Calculated properties

W2O2I3Br5 (space group P1, #1) by r²SCAN+rVV10 (remark: doubtful: the cell and its end members may not have kept one structure) => alloy formation enthalpy from the I4 parent compounds WOBr4 and WOI4 4.795 meV atom⁻¹